Calculated properties

formula	space group	system	theory	remark	result
bare W(110)	-	reaction [C8H17O3P]H* + HfCp(NMe2)3 → [C8H17O3P]Hf(C5H5)(NMe2)2* + HNMe2 (HfCp(NMe2)3 = (cyclopentadienyl)tris(dimethylamido)hafnium) at a full inhibitor layer of octylphosphonic acid (bound by OctPO3H2 → PC8H18O3* + ½ H2; 5.4 per nm²), less one molecule per cell,, 1.48 nm² cell, gas at 10 Pa	transition-state theory on optB88-vdW//r2SCAN+rVV10	not checked against measurements; from a constrained structure, not a true saddle; the final products' energy is unknown; the reference layer relaxed to a lower form; with estimated vibrations	lg(r$_{net}$ / s⁻¹) per site, competing pathways excluded, T = 150 °C -84.3; lg(r$_{net}$ / s⁻¹) per site, competing pathways excluded, T = 250 °C -69.6; lg(r$_{net}$ / s⁻¹) per site, competing pathways excluded, T = 350 °C -59.5
gas-phase dissociative electron attachment e⁻ + IrCp(CO) → Ir(CO)⁻ + Cp	-	-	ωB97M-V//ωB97X-D3(BJ)	not checked against measurements; a ground state's spin is unsure	minimum energy thermochemically required for the reaction at 0 K 2.28 eV
dissociative attachment (e + SeF → Se + F⁻, gas phase)	-	-	CCSD(T)//ωB97X-D3(BJ)	not checked against measurements	minimum energy thermochemically required for the reaction at 0 K 0.02 eV
Cl on O's site in a stack of monoclinic HfO$_2$(010) between TiN(001) electrodes with 7.5 more O per nm²	-	9.6 Å from the electrode's outer plane at interface 1, in the monoclinic HfO2, at a site bonded to 3 Hf, 9.4×10¹³ per cm²	LAK	one site in one model	formal charge state of the defect at the electrode's E$_F$ 1 e; electron transfer to the electrode from the defect (QTAIM/Bader), number of electrons 0.36; Bader effective charge of the Cl atom (negative = electrons gained) -0.71 e
intermetallic Li$_5$Tl$_2$	R$\bar{3}$m	r2SCAN structure	PBEsol	-	specific Sharvin conductance, (0001) plane 0.605 ×10¹⁵ S/m²; specific Sharvin conductance, (10$\bar{1}$0) plane 0.596 ×10¹⁵ S/m²; specific Sharvin conductance, (11$\bar{2}$0) plane 0.581 ×10¹⁵ S/m²; specific Sharvin conductance, (10$\bar{1}$1) plane 0.600 ×10¹⁵ S/m²
2H-MoS2	P63/mmc	F on S's site next to O on S's site, 2H polytype, at the measured lattice, charge +1, atom: O with 3 Mo at 2.04 Å and 1 F at 2.38 Å, part of the defect	PBEsol ΔSCF on r2SCAN geometries	such values missed their lab check	O 1s binding energy minus that of oxygen substituting for sulfur in charge state 0 0.69 eV
dissociation of adsorbed CH$_3$NCH$_2$ into adsorbed CH$_3$NCH and H on the Al/Rh-terminated RhAl(110) surface	-	-	harmonic transition-state theory on r2SCAN+rVV10//rev-vdW-DF2	the same calculation in rev-vdW-DF2 missed its lab check on barriers	log10(k$_f$/s⁻¹) at 200 °C 12.7; log10(k$_f$/s⁻¹) at 300 °C 12.8; log10(k$_f$/s⁻¹) at 400 °C 12.9; common logarithm of the rate constant of the back reaction in s⁻¹ per site, at 300 °C and unit coverages 7.2; base-10 logarithm of the reactive sticking coefficient at 300 °C 0.0
Hf$_3$Ni$_4$Ge$_4$ (hafnium nickel germanide)	Immm	r2SCAN structure, axes a < b < c	r2SCAN	-	v$_F$ (Fermi-surface average) 3.71 ×10⁵ m/s